MoSi2 (I4/mmm, No. 139) (C11b-type structure, isotropic in-plane tensile strain in (110), perpendicular lattice spacing optimized) was studied in GGA-PBEsol, where its in-plane Cauchy stress (σ1 + σ2)/2 under 0.8% biaxial strain equals 4.31 GPa, its in-plane Cauchy stress (σ1 + σ2)/2 under 2% biaxial strain equals 10.1 GPa, its in-plane Cauchy stress (σ1 + σ2)/2 under 4% biaxial strain equals 17.9 GPa, its in-plane Cauchy stress (σ1 + σ2)/2 under 6% biaxial strain equals 23.9 GPa and its in-plane Cauchy stress (σ1 + σ2)/2 under 8% biaxial strain equals 28.4 GPa.